First-principles data

rev-vdW-DF2 run on AlH3(N(CH3)3) adsorbed on Ir(111) precovered with 3.1 acac per nm², 1.61 nm² cell, acac: acetylacetonate (remark: a bond is so stretched that an adsorbate may be little more than its pieces; the layer rearranges into a higher form than its reference, and a lower one may exist; an adsorbed state may be short-lived; it may split as it lands; the layer has a lower arrangement that the search missed; the search may have missed a lower arrangement of the layer) finished: shortest Al–Ir bond length between adsorbate and surface = 2.46 Å, shortest H–Ir bond length between adsorbate and surface = 1.63 Å, Al-N bond length of the adsorbed species = 2.08 Å, maximum C–N bond distance in the adsorbate = 1.49 Å, maximum Al–H bond distance in the adsorbate = 1.94 Å